Simulation summary

When substitutional Ga on the Au site (Ga(Au)) in AuMg2Pd9 [P4/mmm] (1 in 4) is calculated with r2SCAN, the average DOS within approximately ±0.4 eV of the Fermi level is 0.796 states/eV per atom. When substitutional In on the Ga site (In(Ga)) in Ga2PTi6 [P-62m] (1 in 6) is calculated with r2SCAN+SOC, the average DOS within approximately ±0.4 eV of the Fermi level is 0.876 states/eV per atom. We ran r2SCAN+SOC on substitutional Al on the Ge site (Al(Ge)) (site 2 of 3) in Ge2Sc [C2/c] (1 in 32) and found that its average DOS within approximately ±0.4 eV of the Fermi level is 0.389 states/eV per atom. We ran r2SCAN on the neutral Al vacancy (V(Al)) (site 1 of 3) in Al4Ca2IrPt3 [P-4m2] (30-atom cell) and found that its mean radial displacement of the defect's first coordination shell (positive outward) is -0.004 Å and its maximum atomic displacement in the host lattice is 0.056 Å. When InMgYZn2 [F222] is calculated with vdW-DF-cx, the average DOS within approximately ±0.4 eV of the Fermi level is 0.467 states/eV per atom. When substitutional Te on the S site (Te(S)) in AuS2Ta14 [R-3] (1 in 4) is calculated with PBEsol, the average DOS within approximately ±0.4 eV of the Fermi level is 0.682 states/eV per atom. We ran PET-OMat-S (machine-learned potential) on SnGe3CSi7 [Cm] and found that its longitudinal wave velocity of the polycrystalline aggregate is 6.099 km s⁻¹, its vt (polycrystal) is 3.500 km s⁻¹ and its Debye temperature from elastic wave velocities is 424.3 K. We ran r2SCAN on substitutional Na on the Al site (Na(Al)) (11-fold site) in Al3Cu2 [P-3m1] (1 in 27) and found that its unit cell dimension a is 4.120 Å, its unit-cell edge length c is 5.001 Å, its mean dopant–neighbour distance over the 11 closest atoms is 2.804 Å and its change in cell volume per atom is 1.039 %. We ran HSE06 on the (11-20) facet of Ag2CaSe2 [P-3m1] (8.6 Å film) and found that its E_vac − E_VBM is 5.20 eV. When substitutional In on the Sn site (In(Sn)) (next to 5 S and 1 Te) in S6SeSn4Te [Cm] (1 in 8) is calculated with AM05, the computed highest occupied to lowest unoccupied eigenvalue gap is 0.000 eV. We ran r2SCAN on substitutional Ta on the In site (Ta(In)) in damiaoite (In2Pt) (6.25% Ta) and found that its unit cell dimension a is 6.397 Å, its mean dopant–neighbour distance over the 4 closest atoms is 2.604 Å and its change in cell volume per atom is -0.320 %. When substitutional Sn on the Mg site (Sn(Mg)) (site 2 of 3) in InMg7 [P-6m2] (4.76% Sn) is calculated with PBEsol+D3(BJ), the average DOS within approximately ±0.4 eV of the Fermi level is 0.421 states/eV per atom. We ran LDA on a neutral N vacancy (site 4 of 7) in In2Ga6N7As [P3m1] (48-atom cell) (remark: doubtful) and found that its net magnetic moment of the simulation cell (spin only) is 0.112 μB and its highest spin magnetic moment among all atomic sites is 0.018 μB. When substitutional Ru on the Cu site (Ru(Cu)) in chalcopyrite-type CuN2P (6.25% Ru) is calculated with HSE06, the computed highest occupied to lowest unoccupied eigenvalue gap is 1.401 eV, the net magnetic moment of the simulation cell (spin only) is 1 μB and the highest spin magnetic moment among all atomic sites is 0.736 μB. When Y substituting for La in LaPt2Ag3 [P6/mmm] (1 in 6) is calculated with rev-vdW-DF2 (remark: doubtful: it includes the strain energy of another functional's geometry), the energy of substitution is 0.41 eV. We ran r2SCAN on Al2Ga3N3Sb2 [Cm] (remark: doubtful: a reported test of magnetic order or of stability may not show what is said of it) and found that its E_form is -0.37 eV/atom.